Computed values

Within PBEsol, SnGe₂SiSeS₇ [P1] is found to have a formation energy from the elements of -0.40 eV atom⁻¹.